First-principles data

Formula; Theory; Remark; Result
rhombohedral RbDyO₂ (0001) on hexagonal AgCoO₂ (0001); r²SCAN+rVV10; -; "work of separation 1.60 J/m²; shortest distance across 2.20 Å; interface dipole -5.62 eV"
P42/nmc HfO2(001) on I4/mcm Ba3SiO5(001); r²SCAN+rVV10; -; "work of separation 1.37 J/m²; shortest distance across 1.93 Å; interface dipole 3.67 eV"
Immm V3B4(110) on Fm-3m Ag(100); r²SCAN+rVV10; -; "work of separation 2.35 J/m²; shortest distance across 2.20 Å; contact potential 0.51 eV"
tetragonal Hg₂GeSe₄ (001) on cubic PbS (100); r²SCAN+rVV10; -; "work of separation 0.41 J/m²; shortest distance across 2.71 Å; interface dipole 0.32 eV"
cubic TmAu (110) on cubic LaPd₃ (110); r²SCAN+rVV10; -; "work of separation 3.24 J/m²; shortest distance across 2.58 Å; contact potential -0.65 eV"
Ag (001) deposited on B₂O₃ (011̄1) (trigonal boria type); r²SCAN+rVV10; this method failed a lab check: a work of adhesion's change between two substrates; "work of separation 0.33 J/m²; work of adhesion (at most twice the metal's surface energy) 0.33 J/m²; contact angle 138 degrees"
orthorhombic BeAl₂O₄ (100) on orthorhombic BiCuS₂ (001); r²SCAN+rVV10; -; "work of separation 0.84 J/m²; shortest distance across 2.01 Å; interface dipole 0.24 eV"
SiC (110) [F4̄3m] on cubic BaF₂ (110); r²SCAN+rVV10; -; "work of separation 1.26 J/m²; shortest distance across 1.71 Å; interface dipole 3.69 eV"
Ru (0001) deposited on N-ended Ta₂N (0001) (ε-Fe2N type); r²SCAN+rVV10; this method failed its lab check; "work of separation 2.99 J/m²; work of adhesion (at most twice the metal's surface energy) 2.99 J/m²; contact angle 94 degrees"
tetragonal AlGaAs₂ (112) [zincblende (110)] on cubic Bi₁₂GeO₂₀ (110); r²SCAN+rVV10; -; "work of separation 0.77 J/m²; shortest distance across 1.74 Å; interface dipole 0.81 eV"
hexagonal K₃As (101̄0) on orthorhombic Zn₂SnO₄ (011) [spinel (111)]; r²SCAN+rVV10; -; "work of separation 1.68 J/m²; shortest distance across 2.51 Å; interface dipole -3.24 eV"
orthorhombic PtO₂ (100) on cubic RuSi (100); r²SCAN+rVV10; -; "work of separation 3.07 J/m²; shortest distance across 1.70 Å; interface dipole 2.22 eV"
Pb(111) on Ca-ended CaZrO3(010) (orthorhombic perovskite structure); r²SCAN+rVV10; this method failed a lab check: a work of adhesion's change between two substrates; "work of separation 0.59 J/m²; work of adhesion (at most twice the metal's surface energy) 0.59 J/m²; contact angle 75 degrees"
orthorhombic Ni₂Si (001) on rhombohedral GeTe (112̄0); r²SCAN+rVV10; this method failed a lab check: work of separation; work of separation 1.70 J/m²
orthorhombic Cr₃C₂ (001) on hexagonal SrIn₂P₂ (0001); r²SCAN+rVV10; this method failed a lab check: work of separation; work of separation 2.35 J/m²
TiN (001) deposited on BaO-ended BaZrO₃ (001) (cubic perovskite type); r²SCAN+rVV10; this method failed a lab check: a work of adhesion's change between two substrates; "work of separation 0.65 J/m²; work of adhesion (at most twice the metal's surface energy) 0.65 J/m²; contact angle 129 degrees"